Computed values

formula, system, method, remark, nuclear quadrupole interaction constant C_Q(¹¹⁵In) [MHz], ηQ
amorphous InGaZnO4 quenched at 270 K/ps, "In atom (bonded to 5 O; 3.96 Å from the defect) at interstitial H (charge -1; as H on metal; nearest metals In at 1.8 Å, In at 1.9 Å, In at 2.6 Å, Zn at 3.2 Å and In at 3.6 Å)", DFT (r2SCAN), "such values missed their lab check, which had only other elements; a learned potential made the glass; usually not the lowest form at this charge", 233, 0.65